{"formula": "a free-standing (111) film of 6 cation layers cut from polar orthorhombic (Pca21) HfO2", "case": "polar axis c, 1×2 cell, with 2 × (OH⁻ added on the positive face and H⁺ added on the negative face), doped with 2 La for Hf and 1 O vacancy per 90 Å² cell, dopants in the outermost cation layer at the polarization's positive face", "xc": "r2SCAN on r2SCAN+rVV10 geometries", "remark": "the same calculation in r2SCAN+rVV10 missed its lab check", "dopant segregation energy (mid-film reference, negative when segregation is favored) [eV per La]": -2.350}
{"formula": "a free-standing (001) film of 6 cation layers cut from monoclinic (P21/c) ZrO2", "case": "2×1 cell, bare, doped with 1 La for Zr and 1 F for O per 54 Å² cell, dopants in the second cation layer", "xc": "r2SCAN on r2SCAN+rVV10 geometries", "remark": "the same calculation in r2SCAN+rVV10 missed its lab check", "dopant segregation energy (mid-film reference, negative when segregation is favored) [eV per La]": -0.409}